First-principles data

Ir₂NbTaLa (I-4m2) | M11-L | density of states within about 0.2 eV of the Fermi level: 0.655 states/eV per atom
Ta2W3Ti4 (P-3m1) | BEEF-vdW | volume: 17 Å³/atom
B₂Al₂P₃As (P3m1) | PET-OMat-S (machine-learned potential) | volume: 17 Å³/atom
1T-HfS₂ (P-3m1) | rev-vdW-DF2 | lowest optical phonon at the zone centre (negative if imaginary): 148.1 cm⁻¹ | mean lattice thermal conductivity at 300 K: 12.39 W/(m K) | lattice thermal conductivity across the c axis at 300 K: 16.97 W/(m K) | lattice thermal conductivity along the c axis at 300 K: 3.240 W/(m K) | mean lattice thermal conductivity at 300 K with a single isotope of each element: 12.48 W/(m K)
SrBaLi₂As₂ (P-3m1) | N12 | mean electron effective mass: 0.38 m_e
MoRhCu (Imm2) | WC | density of states within about 0.2 eV of the Fermi level: 0.656 states/eV per atom | mean Fermi velocity: 4.391 10⁵ m/s
Bi₂K₂O₂SSe (P4mm) | r2SCAN+D3(BJ) | volume: 21 Å³/atom
LiTaPtZn (F-43m) | r²SCAN | lattice constant a: 6.139 Å | density: 12.87 g/cm³ | mean distance to the nearest neighbour: 2.658 Å
CuK₄CsO₂Se (P4/mmm), -1.5% [001] uniaxial strain | r2SCAN+D3(BJ)-ATM | calculated band gap: 1.5 eV
TaV (P4/nmm), 4 + 4 superlattice | PBEsol | phonon-limited resistivity at 300 K: 25 μΩ cm
Li₂KCsO₂ (Cm) | r2SCAN+D3(BJ) | formation energy: -1.6 eV/atom
IrV (P4/mmm), keeping the VNi lattice | PBEsol | calculated band gap: 0.0 eV
Pt₅Rh (C2/m), +3.6% [100] uniaxial strain | HSEsol | density of states within about 0.2 eV of the Fermi level: 1.193 states/eV per atom | energy relative to the unstrained cell: 6.062 meV/atom | uniaxial stress, positive in tension: 3.672 GPa
ZnNiSc₂Si₂ (Pmm2) | PBEsol (remark: doubtful: it relaxed to a cell whose proportions differ from the given one's by over 8%) | formation energy: -0.7 eV/atom
ZnSrSbH (P3m1) | PBEsol | static dielectric constant: 18
GaZnZr (F-43m), keeping the ZrCuGa lattice | PBEsol | mean distance to the nearest neighbour: 2.561 Å | mean distance from the Zn site to its 8 nearest neighbours: 2.561 Å
Al₂AgSc₃ (P4/mmm), keeping the Sc₃CuAl₂ lattice | r²SCAN | density of states within about 0.2 eV of the Fermi level: 0.583 states/eV per atom
PdTiGe (Pnma) | SOGGA | formation energy: -0.8 eV/atom
Ge₃C (P6₃mc) | PBEsol | elastic constant C33: 231.1 GPa | elastic constant C44: 50.04 GPa | Poisson's ratio (Hill average): 0.281 | Vickers hardness (empirical estimate): 7.347 GPa | longitudinal speed of sound in a polycrystal: 5.332 km/s | transverse speed of sound in a polycrystal: 2.944 km/s
AlGa₂B₂P₅ (R3m) | PET-OMat-S (machine-learned potential) | formation energy: -0.2 eV/atom
Au₂RbKCs₂P₂ (Pm) | r²SCAN | formation energy: -0.6 eV/atom
Ge4C (R3m) | MACE-MPA-0 (machine-learned potential) | bulk modulus: 85 GPa
Al₄Ga₃As₇ (R3m) | PET-MAD-S 1.6+D3(BJ) (machine-learned potential) | elastic constant C44: 35.31 GPa | Poisson's ratio (Hill average): 0.256 | Vickers hardness (empirical estimate): 6.091 GPa | longitudinal speed of sound in a polycrystal: 5.266 km/s | transverse speed of sound in a polycrystal: 3.017 km/s | elastic Debye temperature: 353.3 K
TlNa₂KBr₃Cl (Pm) | HSE03 | bulk modulus: 18 GPa